r2SCAN+rVV10 predicts that the HfO2 (001) [P4_2/nmc]/ScNbO4 (010) [P2/c] interface has a W_sep of 2.05 J/m2, a shortest interfacial contact distance of 2.23 angstrom and an interface dipole potential step ΔV of 0.952 eV. r2SCAN+rVV10 predicts that the Gd2BiO2 (101) [I4/mmm]/NiSi (111) [Pnma] interface has a W_sep of 1.61 J/m2, a shortest interfacial contact distance of 2.00 angstrom and a Φ(Gd2BiO2) − Φ(NiSi) of -0.514 eV. r2SCAN+rVV10 predicts that a Bi (0001) coating on Ga2O3 (100) (β-gallia structure) (remark: this method failed a lab check: a work of adhesion's change between two substrates) has a W_sep of 0.360 J/m2, a work of adhesion (capped at twice the metal surface energy) of 0.357 J/m2 and an angle of contact of 81.4 deg. r2SCAN+rVV10 predicts that the Sc2O3 (110) [Ia-3]/Lu2O3 (110) [Ia-3] interface has a W_sep of 3.33 J/m2, a shortest interfacial contact distance of 2.08 angstrom and an interface dipole potential step ΔV of 0.742 eV. r2SCAN+rVV10 predicts that F-43m BAs(110) on Cc BiScO3(010), fit 2 has a W_sep of 1.79 J/m2 and a shortest interfacial contact distance of 1.40 angstrom. r2SCAN+rVV10 predicts that the TiSi (110) [Pnma]/Sr3SiO (100) [Pnma] interface (remark: this method failed a lab check: work of separation) has a W_sep of 1.54 J/m2. r2SCAN+rVV10 predicts that CoSe in bilayer form (remark: this method failed a lab check: work of separation) has a work of separation W_sep of 0.415 J/m2. r2SCAN+rVV10 predicts that the Sb2Te (0001) [P-3m1]/BiVO4 (010) [Pbcn] interface (remark: this method failed a lab check: work of separation) has a W_sep of 0.349 J/m2. r2SCAN+rVV10 predicts that an In (101) coating on Sc2O3 (110) (bixbyite structure) (remark: this method failed a lab check: a work of adhesion's change between two substrates) has a W_sep of 0.800 J/m2, a work of adhesion (capped at twice the metal surface energy) of 0.800 J/m2 and an angle of contact of 56.8 deg. r2SCAN+rVV10 gives R-3 BaSnF6(11-20) on P-3m1 ZrS2(0001) a W_sep of 0.217 J/m2, a shortest interfacial contact distance of 2.90 angstrom and an interface dipole potential step ΔV of 0.212 eV. r2SCAN+rVV10 predicts that the ScGe (111) [Cmcm]/HoNiSb (110) [F-43m] interface (remark: this method failed a lab check: work of separation) has a W_sep of 1.93 J/m2. r2SCAN+rVV10 predicts that P63/mmc Ru(10-10) on I4/mmm Ba4As2O(001), fit 3 (remark: this method failed a lab check: work of separation) has a W_sep of 1.60 J/m2.